Calculated properties

| Crystal | Space group | Case | Functional | Remark | Result |
|---|---|---|---|---|---|
| amorphous oxide of In and Zn in the atomic ratio 2:1 | - | O atom (bonded to 2 In and 1 Zn at 1.93 to 2.22 Å), sample 4, generated by quenching, no defect introduced | LAK on r2SCAN geometries | such values missed their lab check; a learned potential made the glass | quadrupole coupling C_Q of ¹⁷O 3.76 MHz |
| a-InGaZnO (In:Ga:Zn = 1:1:2) | - | O atom (bonded to 1 Ga and 3 Zn; 3.17 Å from the defect) at an O vacancy (charge +2; the missing O was bonded to 1 Ga and 3 Zn; nearest metals Zn at 2.1 Å, Zn at 2.3 Å, Ga at 2.9 Å, Zn at 2.9 Å and Zn at 3.4 Å) | r²SCAN | such values missed their lab check; a learned potential made the glass | quadrupole coupling C_Q of ¹⁷O 3.79 MHz; field-gradient asymmetry η 0.82 |
| tungsten mononitride | Pm3̄m, cubic | Be dissolved, Δμi ≤ 0 and vacancy E_f ≥ 0 as the only bounds on the rich limits, no limits from other compounds | RPBE on r2SCAN geometries | not checked against measurements | equilibrium activation energy of diffusion as an interstitial, from its most stable site (W-rich) 5.65 eV; equilibrium activation energy of diffusion as an interstitial, from its most stable site (N-rich) 5.65 eV |
| Na/B co-substituted wurtzite ZnO with cation-site fractions of 8.33% Na and 8.33% B | - | zero external stress, random alloy modelled by one Zn₄₀Na₄B₄O₄₈ SQS, no domain walls | r2SCAN+rVV10 | not checked against measurements | elastic constant C11 167 GPa; elastic constant C12 101 GPa; elastic constant C13 93 GPa; elastic constant C33 175 GPa; elastic constant C44 35 GPa |
| amorphous HfO₂/monolayer WS₂ stack | - | O atom (bonded to 4 Hf at 2.09 to 2.69 Å; 2.7 Å from the defect's centre; 3.4 Å into the amorphous HfO2 from the interface) at an O dangling bond (backed by one Hf) (charge -1; 2.0 Å into the amorphous HfO2 from the interface) in a stack | PBEsol ΔSCF on HSE06+D3(BJ) geometries | atoms' shifts narrowly missed their lab check; one small model of the interface | core-level O 1s binding-energy shift (relative to the mean line inside the amorphous HfO2 without the defect) -0.53 eV; initial-state part of the O 1s shift (relative to the mean line inside the amorphous HfO2 without the defect) -0.44 eV; final-state (screening) part of the O 1s shift (relative to the mean line inside the amorphous HfO2 without the defect) -0.09 eV |
| wurtzite aluminum nitride | - | Hf_Al–Hf_Al center, charge -1, spin 1/2, about Cs symmetry, nucleus: Al with 4 N at 1.85 to 1.91 Å, 3.34 Å from the atom with the most spin, mean of 2 alike | PBEsol on HSE06 geometries | - | net spin on the atom (in its Voronoi cell) 0.004 electrons |
| a-SiO₂ carrying 1.4 free OH nm⁻² | - | ligand transfer O* + GeF4 → O-GeF3* + F*, which hands F to a top Si atom (originally bonded to 4 O), periodic surface cell, 1.45 nm² in area | r2SCAN+rVV10 | one patch of a glass that a learned potential made; the saddle covers only a later part of the step; the site is in a strained three-membered ring; the surface is metastable, as it has a lower form | zero-point correction to the activation barrier (from the adsorbed state) -0.02 eV; zero-point correction to the transition-state energy (relative to the separated reactants) 0.03 eV |
| germanium telluride | R3m, rhombohedral | polar rhombohedral structure, in uniaxial strain normal to (11-20), lateral lattice held | r²SCAN | past the first instability in r2SCAN | volume change (at 24% tensile strain) 24.0 %; volume change (at 27% tensile strain) 27.0 %; volume change (at 30% tensile strain) 30.0 % |